DFT results

Within PBE+D3(BJ), trigonal Mo₃VS₄Se₄ (P3m1) ((0001) in-plane biaxial strain of +1%, no out-of-plane cell relaxation) is found to have a net magnetization of 0.1 μB/atom. trigonal Fe₃Co₂Mn (P-3m1) was studied in DFT-PBEsol, where its net magnetization equals 2.2 μB/atom.